Calculated properties

## CsCuO (space group Ibca, #73)
DFT-HSE06 results
a-axis lattice thermal conductivity at 300 K (BTE, HSE06): 0.33 W/m·K
HSE06 phonon thermal conductivity in the b direction at 300 K from Boltzmann transport theory: 0.47 W/m·K
lattice thermal conductivity along the c axis at 300 K (BTE, HSE06): 0.51 W/m·K
thermal-conductivity-weighted median phonon mean free path at 300 K from HSE06 BTE calculations: 3.4 nm
average isotopically pure lattice thermal conductivity at 300 K (BTE, HSE06): 0.44 W/m·K
proportion of heat-carrying phonon scattering due to 4-phonon interactions at 300 K (Peierls-Boltzmann equation, HSE06 hybrid functional): 24.5 %

## Li2CdGeO4 (space group Pmn21, #31)
DFT-HSE06 results
magnetization M: 0.00 μB per atom